ordered AlAs0.4Sb0.6 (#119), +2% biaxial strain in the (001) plane
functional: MS0
strain energy per atom: 6.575 meV atom⁻¹
avg. in-plane stress (+ = tension): 1.924 GPa